{"formula": "SrAgGe3", "sg": "I4mm", "xc": "r²SCAN", "lattice parameter along the a axis [Å]": 4.567, "lattice parameter c [Å]": 10.53, "ρ [g/cm³]": 6.253, "average nearest-neighbor distance ⟨dNN⟩ [Å]": 2.772}